DFT results

## Mn₂HF₃ in Cc, monoclinic
r2SCAN+U results
density: 3.75 g/cm^3
energy above the convex hull of competing phases: 30 meV per atom

## ZrHf₂GeO₈ in I-42m, tetragonal
HSE06 results
computed electronic band gap: 6.01 eV

## cubic lithium bismuthide
r2SCAN results
density: 5.06 g/cm^3
measured: density 4.98 g/cm³ (cubic)

## LiI in Im-3
HSE06 results
computed Eg (direct): 5.49 eV
density: 1.24 g/cm^3
energy above the convex hull of competing phases: 137 meV per atom
measured: LiI (Fm-3m): density 4.08 g/cm³ (298 K, Eu-activated); LiI (NaCl structure, Fm-3m): band gap 6.1 eV

## Ni₂Si₃ in P-3m1, trigonal
LDA results
cell volume per atom: 12.2 Å³/atom

## Ga₂Li₃BH₁₂ in C2, monoclinic
a learned potential, on a structure that the potential relaxed and DFT didn't results
V_MLIP (MLIP-relaxed geometry, not DFT-relaxed): 10.55 Å³/atom
E_f (MLIP energy and geometry, not DFT-relaxed): -0.199 eV atom⁻¹
machine-learned force field energy above the hull of competing phases (MLFF-optimised geometry, not optimised by DFT): 35 meV per atom

## cubic cadmium peroxide
r2SCAN results
cell volume per atom: 12.5 Å³/atom

## Mn₃Cu₂Na₂O₁₀ in C2/m, monoclinic
r2SCAN+U results
cell volume per atom: 11.7 Å³/atom